isolated slab with 8 metal-atom layers built from bulk non-polar Pbcn Hf₀.₅Zr₀.₅O₂ in the (111) orientation, Miller indices referred to a 4.9 × 5.7 × 5.2 Å cell, alternating Hf and Zr planes, clean surface / r2SCAN+rVV10 (remark: not checked against measurements; it may have no barrier to the lower form; only metastable) / tensile (+) or compressive (−) surface stress along the cell's 7.18 Å axis 1.91 N/m / surface stress in the in-plane direction orthogonal to the 7.18 Å edge of the surface cell (positive values tensile) 1.71 N/m / surface shear stress magnitude along the 7.18 Å cell vector 0.53 N/m